First-principles data

the reactant complex of the gas-phase ligand exchange CuCl + Si2H6 → CuH + SiH3SiH2Cl, singlet
functional: ωB97X-D3(BJ)
Cu–Cl separation for the bond that undergoes scission in the reaction: 2.09 Å
bond order (Mayer) of the Cu–Cl bond broken on going from reactants to products: 0.98
Si–H separation for the bond that undergoes scission in the reaction: 1.58 Å
bond order (Mayer) of the Si–H bond broken on going from reactants to products: 0.57
Cu-H internuclear distance for the bond formed in going from reactants to products: 1.61 Å
bond order (Mayer) of the Cu–H bond formed on going from reactants to products: 0.37

Si(100)-(2×1), with one H on each dimer atom versus amorphous SiO2 with 4.1 OH per nm², initial uptake of tricarbonyl(trimethylenemethane)ruthenium with no inhibitor, precursor at 10 Pa
functional: transition-state theory on optB88-vdW//r2SCAN+rVV10 (no better than guessing on published processes)
remark: r2SCAN+rVV10 missed its lab check on sticking probabilities; first steps on ideal surfaces, not a film's selectivity; one patch of a glass that a learned potential made; the reference surface relaxed to a lower form; the slab has a lower form; this approach missed its lab check on selectivity; uptake on H-terminated Si is rough
base-10 logarithm of the ratio of uptake rates on H-passivated Si versus SiO2 at 150 °C: -11.8

F/Si(100)-(2×1) with F-Si-Si-F dimers, etch step (*Si)2(*SiF)SiF + HF(g) → (*Si)(*SiF)SiF2 + *SiH (HF breaking the Si-Si back bond; doped with As; As in place of a subsurface Si, two bonds from the site), periodic slab with a lateral area of 1.18 nm²
functional: rev-vdW-DF2//r2SCAN+rVV10
remark: not checked against measurements; a state is metallic, and so sensitive to the k-mesh; for very heavy doping, and the dopant's effect is uncertain by about 0.1 eV
ΔE (separated reactants → product): -0.61 eV

O-precovered Mo(110) (0.5 ML, 3-fold hollows, 2×1 overlayer), reaction NH3 → NH2* + H* (dissociative adsorption), 1.12 nm² slab cell
functional: RPBE//r2SCAN+rVV10
remark: r2SCAN+rVV10 missed its lab check on barriers
activation energy from the adsorbed state: 1.10 eV
apparent barrier referenced to separated reactants: 0.57 eV
reverse activation barrier Ea(rev): 0.57 eV

near-interface oxygen vacancy in a-Al2O3/a-InGa3Zn2O8, z = 0.4 Å into a-Al2O3 (z = 0 at interface 2), bonding neighbors: 2 Al, 1 Ga, 1 In
functional: HISS
remark: one site in one model; a metastable level in HSE06; a nearby site is lower; a lower state of another sort isn't counted; the same calculation in HSE06 missed its lab check
(+1/0) charge transition level above the VBM of amorphous InGa3Zn2O8: 3.34 eV

tantalum silicide TaSi2 (P6_222, hexagonal), Ni hopping between interstitial positions
functional: r²SCAN
Bader charge of Ni in the lowest-energy configuration: -2.22 e
μ(Ni) in the lowest-energy state: 0.0 Bohr magnetons
defect relaxation volume in the ground state: 15.5 Å³
shortest Ni–Si interatomic distance in the most stable configuration: 2.07 Å
shortest Ni–Ta interatomic distance in the most stable configuration: 2.66 Å

SF6 adsorption complex on an isolated two-dimensional WSe2 single layer, molecularly adsorbed at 0.66 per nm²
functional: r2SCAN+rVV10
remark: not checked against measurements
E_slab+ads − E_slab − E_ads,free: -0.22 eV

CH3C(O)CHC(O)CO adsorbed on Cu(111)
functional: rev-vdW-DF2
remark: this method missed its lab check
ΔE_form with CH4, H2O and H2 gases as the energy reference: 7.47 eV